## ZnInGaO4 (space group R3m), Be incorporated on the In sublattice (Be_In), ordered structure, charge state -1, off-center Be, free-carrier scattering neglected, defect concentration 1 × 10²⁰ cm⁻³, directionally averaged
PBEsol (partly with r²SCAN force constants) + T-matrix and Boltzmann transport results
remark: the same calculation in r2SCAN missed its lab check on dopants that give free carriers; the defect's scattering is probably a little low; the real, disordered material conducts heat much less well
lattice thermal conductivity κL at 300 K including only the force-constant perturbation of the defect: 18.3 W/(m K)

## 4H-SiC, B incorporated on the Si sublattice (B_Si), 4H polytype, Si(h) site, q = -1, no phonon-carrier scattering, defect concentration 1×10²⁰ cm⁻³, directionally averaged
HSE06 (partly with r²SCAN force constants) + T-matrix and Boltzmann transport results
remark: the same calculation in r2SCAN missed its lab check on dopants that give free carriers; the defect's scattering is probably a little low
κ_lat at 300 K with boundary scattering (L = 20 nm): 29.4 W/(m K)
κ_lat at 300 K with boundary scattering (L = 100 nm): 79.9 W/(m K)
κ_lat at 300 K with boundary scattering (L = 1000 nm): 199 W/(m K)

## zinc-blende InP, Li interstitial (Li_i), defects of charge +1 at 1 × 10²⁰ cm⁻³, no scattering by free electrons or holes
PBEsol (partly with r²SCAN force constants) + T-matrix and Boltzmann transport results
remark: the same calculation in r2SCAN missed its lab check on dopants that give free carriers; the defect's scattering is probably a little low
κL (300 K, massless defect, IFC perturbation only): 34.8 W/(m K)

## wurtzite AlN (space group P63mc), La on Al's site, neutral, 1e20 defects/cm³
r²SCAN + T-matrix and Boltzmann transport results
remark: this method missed its lab check
300 K lattice thermal conductivity k⊥c: 106 W/(m K)
lattice thermal conductivity along the c axis at 300 K: 109 W/(m K)

## rock-salt MgO, P incorporated on the O sublattice (P_O), charge-neutral paramagnetic centers with 1 unpaired electron, N_def = 1×10^20 cm^-3
r²SCAN + T-matrix and Boltzmann transport results
remark: this method missed its lab check; leaves out scattering by the defect's spin or reorientation; the change in the bonds probably reaches beyond the atoms calculated
κ_lat at 300 K with the defects modeled as pure mass disorder: 51.4 W/(m K)
lattice thermal conductivity κL at 300 K including only the force-constant perturbation of the defect: 33.1 W/(m K)

## zinc-blende AlP, Ga incorporated on the Al sublattice (Ga_Al), neutral, defect concentration 1 × 10²⁰ cm⁻³
r²SCAN + T-matrix and Boltzmann transport results
remark: this method missed its lab check
κ_lat at 300 K with the defects modeled as pure mass disorder: 64.2 W/(m K)
lattice thermal conductivity κL at 300 K including only the force-constant perturbation of the defect: 105 W/(m K)

## zincite (ZnO), As incorporated on the Zn sublattice (As_Zn), q = +3, without phonon-carrier scattering, orientational average
PBEsol (partly with r²SCAN force constants) + T-matrix and Boltzmann transport results
remark: the same calculation in r2SCAN missed its lab check on dopants that give free carriers; the defect's scattering is probably a little low
300 K lattice thermal conductivity at a defect density of 1E17 cm-3: 46.3 W/(m K)
lattice thermal conductivity (LTC) with 1 × 10^18 defects/cm^3 at T = 300 K: 45.7 W/(m K)
phonon thermal conductivity at 300 K and a defect density of 1 × 10¹⁹ cm⁻³: 41.1 W/(m K)
κL at 300 K with 1 × 10²⁰ defects/cm³: 25.7 W/(m K)
κph (T = 300 K, n_def = 1 × 10²¹ cm⁻³): 10.4 W/(m K)

## wurtzite BeO (space group P63mc), In on Be's site, charge -1, no free-carrier scattering, averaged over directions
r²SCAN + T-matrix and Boltzmann transport results
remark: this method missed its lab check on dopants that give free carriers; the defect's scattering is probably a little low
300 K lattice thermal conductivity at a defect density of 1E17 cm-3: 352 W/(m K)
lattice thermal conductivity (LTC) with 1 × 10^18 defects/cm^3 at T = 300 K: 339 W/(m K)
phonon thermal conductivity at 300 K and a defect density of 1 × 10¹⁹ cm⁻³: 264 W/(m K)
κL at 300 K with 1 × 10²⁰ defects/cm³: 100 W/(m K)
κph (T = 300 K, n_def = 1 × 10²¹ cm⁻³): 22.0 W/(m K)

## bixbyite In2O3 (space group Ia-3), As incorporated on the O sublattice (As_O), q = +1, As relaxed off-site, no electron–phonon scattering
PBEsol (partly with r²SCAN force constants) + T-matrix and Boltzmann transport results
remark: the same calculation in r2SCAN missed its lab check on dopants that give free carriers; the defect's scattering is probably a little low; rough, as it's largely extrapolated to long waves
κph (T = 300 K, n_def = 1 × 10²¹ cm⁻³): 4.81 W/(m K)

## sapphire (Al2O3), Mn incorporated on the Al sublattice (Mn_Al), 1 × 10^20 defects per cm^3, each with charge +1 and 3 unpaired electrons, no scattering by free carriers, mean over crystal directions
PBEsol (partly with r²SCAN force constants) + T-matrix and Boltzmann transport results
remark: the same calculation in r2SCAN missed its lab check on dopants that give free carriers; the defect's scattering is probably a little low; leaves out scattering by the defect's spin or reorientation
κ_lat at 300 K with boundary scattering (L = 20 nm): 11.8 W/(m K)
κ_lat at 300 K with boundary scattering (L = 100 nm): 19.4 W/(m K)
κ_lat at 300 K with boundary scattering (L = 1000 nm): 28.4 W/(m K)

## C (space group Fd-3m), Ce on a lattice site (Ce_C), defects of charge +2, ignoring scattering from mobile carriers
PBEsol (partly with r²SCAN force constants) + T-matrix and Boltzmann transport results
remark: the same calculation in r2SCAN missed its lab check on dopants that give free carriers; from a small supercell, whose images affect the defect strongly
300 K lattice thermal conductivity at a defect density of 1E17 cm-3: 2280 W/(m K)
lattice thermal conductivity (LTC) with 1 × 10^18 defects/cm^3 at T = 300 K: 2060 W/(m K)
phonon thermal conductivity at 300 K and a defect density of 1 × 10¹⁹ cm⁻³: 1270 W/(m K)
κL at 300 K with 1 × 10²⁰ defects/cm³: 369 W/(m K)

## beta-Si3N4, B incorporated on the Si sublattice (B_Si), q = -1, without phonon-carrier scattering, orientational average
r²SCAN + T-matrix and Boltzmann transport results
remark: this method missed its lab check on dopants that give free carriers; the defect's scattering is probably a little low; this method makes the pure crystal's conductivity far too high
300 K lattice thermal conductivity at a defect density of 1E17 cm-3: 205 W/(m K)
lattice thermal conductivity (LTC) with 1 × 10^18 defects/cm^3 at T = 300 K: 204 W/(m K)
phonon thermal conductivity at 300 K and a defect density of 1 × 10¹⁹ cm⁻³: 200 W/(m K)
κL at 300 K with 1 × 10²⁰ defects/cm³: 170 W/(m K)
κph (T = 300 K, n_def = 1 × 10²¹ cm⁻³): 97.3 W/(m K)

## cubic AlSb, Si incorporated on the Al sublattice (Si_Al), defects of charge +1 at 1 × 10²⁰ cm⁻³, no scattering by free electrons or holes
r²SCAN + T-matrix and Boltzmann transport results
remark: this method missed its lab check on dopants that give free carriers; the defect's scattering is probably a little low
lattice thermal conductivity κL at 300 K including only the force-constant perturbation of the defect: 48.0 W/(m K)

## c-BN, Sn incorporated on the B sublattice (Sn_B), defects of charge +1 at 1 × 10²⁰ cm⁻³, no scattering by free electrons or holes
r²SCAN + T-matrix and Boltzmann transport results
remark: this method missed its lab check on dopants that give free carriers; the defect's scattering is probably a little low
lattice thermal conductivity κL at 300 K including only the force-constant perturbation of the defect: 437 W/(m K)

## monoclinic ZrO2, lattice constants ordered as a < b < c
HSE06 (partly with r²SCAN force constants) + Boltzmann transport (3- and 4-phonon and isotope scattering) results
remark: not checked against measurements; the host's anharmonic force constants fit less well than usual
κL along a at 300 K: 10.8 W/(m K)
phonon thermal conductivity in the b direction at 300 K: 13.0 W/(m K)
lattice thermal conductivity perpendicular to the ab plane at 300 K: 9.53 W/(m K)
experimental value: thermal conductivity = 7.1 W/(m K) (monoclinic, ceramic, 298 K, undoped)

## zinc-blende GaP (space group F-43m), Zr incorporated on the Ga sublattice (Zr_Ga), defects of charge +1 at 1 × 10²⁰ cm⁻³, no scattering by free electrons or holes
PBEsol (partly with r²SCAN force constants) + T-matrix and Boltzmann transport results
remark: the same calculation in r2SCAN missed its lab check on dopants that give free carriers; the defect's scattering is probably a little low; from a small supercell, whose images affect the defect strongly
κ_lat at 300 K with boundary scattering (L = 20 nm): 5.88 W/(m K)
κ_lat at 300 K with boundary scattering (L = 100 nm): 11.6 W/(m K)
κ_lat at 300 K with boundary scattering (L = 1000 nm): 20.3 W/(m K)

## cassiterite (SnO2), N incorporated on the O sublattice (N_O), charge state -1, free-carrier scattering neglected, defect concentration 1 × 10²⁰ cm⁻³, directionally averaged
r²SCAN + T-matrix and Boltzmann transport results
remark: this method missed its lab check on dopants that give free carriers; the defect's scattering is probably a little low
lattice thermal conductivity κL at 300 K including only the force-constant perturbation of the defect: 44.4 W/(m K)

## zinc-blende GaAs, Sb incorporated on the Ga sublattice (Sb_Ga), defects of charge +2, ignoring scattering from mobile carriers
PBEsol (partly with r²SCAN force constants) + T-matrix and Boltzmann transport results
remark: the same calculation in r2SCAN missed its lab check on dopants that give free carriers; the defect's scattering is probably a little low; the change in the bonds probably reaches beyond the atoms calculated; from a small supercell, whose images affect the defect strongly
300 K lattice thermal conductivity at a defect density of 1E17 cm-3: 35.9 W/(m K)
lattice thermal conductivity (LTC) with 1 × 10^18 defects/cm^3 at T = 300 K: 35.8 W/(m K)
phonon thermal conductivity at 300 K and a defect density of 1 × 10¹⁹ cm⁻³: 34.8 W/(m K)
κL at 300 K with 1 × 10²⁰ defects/cm³: 28.2 W/(m K)
κph (T = 300 K, n_def = 1 × 10²¹ cm⁻³): 14.7 W/(m K)

## corundum-type Ga2O3, Fe interstitial (Fe_i), 1 × 10^20 defects per cm^3, each with charge +2 and 4 unpaired electrons, no scattering by free carriers, mean over crystal directions
HSE06 (partly with r²SCAN force constants) + T-matrix and Boltzmann transport results
remark: the same calculation in r2SCAN missed its lab check on dopants that give free carriers; the defect's scattering is probably a little low; leaves out scattering by the defect's spin or reorientation
κ_lat at 300 K with boundary scattering (L = 20 nm): 4.77 W/(m K)
κ_lat at 300 K with boundary scattering (L = 100 nm): 6.75 W/(m K)
κ_lat at 300 K with boundary scattering (L = 1000 nm): 9.55 W/(m K)

## diamond-cubic Ge (space group Fd-3m), Mg on a lattice site (Mg_Ge), defects of charge -2 at 1 × 10²⁰ cm⁻³, no scattering by free electrons or holes
PBEsol (partly with r²SCAN force constants) + T-matrix and Boltzmann transport results
remark: the same calculation in r2SCAN missed its lab check on dopants that give free carriers; the host's gap nearly or wholly closes in this functional; sensitive to a small gap between the defect's levels
κ_lat at 300 K with the defects modeled as pure mass disorder: 45.5 W/(m K)
lattice thermal conductivity κL at 300 K including only the force-constant perturbation of the defect: 27.9 W/(m K)

## zinc-blende AlAs, Se incorporated on the As sublattice (Se_As), defects of charge +1 at 1 × 10²⁰ cm⁻³, no scattering by free electrons or holes
HSE06 (partly with r²SCAN force constants) + T-matrix and Boltzmann transport results
remark: the same calculation in r2SCAN missed its lab check on dopants that give free carriers; the defect's scattering is probably a little low; the change in the bonds probably reaches beyond the atoms calculated
lattice thermal conductivity κL at 300 K including only the force-constant perturbation of the defect: 87.6 W/(m K)

## monoclinic HfO2, F incorporated on the O sublattice (F_O), threefold-coordinated O site, +1 charge state, free-carrier scattering neglected, defect concentration 1×10²⁰ cm⁻³, directionally averaged
r²SCAN + T-matrix and Boltzmann transport results
remark: this method missed its lab check on dopants that give free carriers; the defect's scattering is probably a little low; the host's anharmonic force constants fit less well than usual
κ_lat at 300 K with boundary scattering (L = 20 nm): 5.20 W/(m K)
κ_lat at 300 K with boundary scattering (L = 100 nm): 8.10 W/(m K)
κ_lat at 300 K with boundary scattering (L = 1000 nm): 11.2 W/(m K)